Calculated properties

| Crystal | System | Theory | Remark | Result |
|---|---|---|---|---|
| ZrSSe-on-ZrS₂ bilayer, with the ZrSSe layer ordered Se-Zr-S upward, going from AbC AcB to AbC BaC stacking by sliding | anion positions in capital letters, lowest plane first, strained to remove the lattice mismatch | DFT (LDA) | not checked against measurements; the LDA lacks long-range dispersion | interlayer binding energy (in AbC AcB stacking) 11.83 meV/Å² |
| GaSe 4-layer slab, AbbA/BccB/CaaC/AccA stacking | stacking sequence read from the bottom up, capital letters denote anions | optB86b-vdW | not checked against measurements; sensitive to the choice of valence shells | interlayer binding energy (per interface) 18.68 meV/Å² |
| a 6-layer stack of WSe2 in AbA CaC AbA BcB CaC AbA stacking | sites lettered from the bottom, anions in capitals | rev-vdW-DF2 | not checked against measurements; sensitive to the choice of valence shells | interlayer binding energy (per interface) 22.49 meV/Å² |
| 4-layer InSe stack with AbbA BccB AbbA BaaB stacking | stacking sequence read from the bottom up, capital letters denote anions | rev-vdW-DF2 | not checked against measurements; sensitive to the choice of valence shells | interlayer binding energy (per interface) 15.75 meV/Å² |
| monolayer GaS on a polar monolayer of CuBiP2S6 | √3×√3 on 1×1 cells, rotated by 30°, the polar layer strained to fit, the polar layer's dipole towards GaS, which lies on its side with the Cu | r2SCAN+rVV10 | not checked against measurements | interlayer binding energy 16.48 meV/Å²; interlayer spacing between the facing atomic planes 3.180 Å; electrostatic potential step (vacuum above minus below) 0.326 V; electron transfer from the polar layer to GaS -0.24 ×10¹² cm⁻² |
| 5-layer MoS₂ (AbA/CaC/BcB/AbA/BaB stacking) | stacking sequence read from the bottom up, capital letters denote anions | optB86b-vdW | not checked against measurements; this method probably binds layers somewhat too strongly | interlayer binding energy (per interface) 25.26 meV/Å² |
| a parallel bilayer of WSi2N4 sliding from AbBcBbA BcCaCcB to AbBcBbA CaAbAaC stacking | at +2% biaxial strain, sites lettered from the bottom, anions in capitals | DFT (LDA) | not checked against measurements; the LDA lacks long-range dispersion | interlayer binding energy 10.22 meV/Å² |
| antiparallel bilayer of GaSe-type AlS sliding from AbbA BaaB to AbbA CbbC stacking | stacking sequence read from the bottom up, capital letters denote anions | r2SCAN+rVV10 | not checked against measurements | interlayer binding energy (in AbbA BaaB stacking) 14.67 meV/Å²; sliding barrier (out of AbbA BaaB stacking) 12.94 meV per unit cell; sliding barrier per area (out of AbbA BaaB stacking) 1.181 meV/Å²; sliding barrier (out of AbbA CbbC stacking) 9.14 meV per unit cell; peak interlayer shear stress (out of AbbA BaaB stacking) 269 MPa |